DFT results

| compound | case | method | remark | bond distance R(Cl–Ti) [angstrom] | r(Cl_ads–Ti_surf) [angstrom] | z coordinate relative to the highest non-hydrogen atom of the slab without adsorbate [angstrom] |
|---|---|---|---|---|---|---|
| clean TiN(100) surface | Cl atom (in Cl2Ti; bonded to Ti, and to Ti of the surface; one of 2 alike) of the adsorbed product of the step TiCl3* → TiCl2* + Cl* (earlier: TiCl4 dissociates at its bond to Cl), adsorbate coverage of 0.86 per nm² | r2SCAN+rVV10 | the product may have lower forms | 2.30 | 2.58 | 2.5 |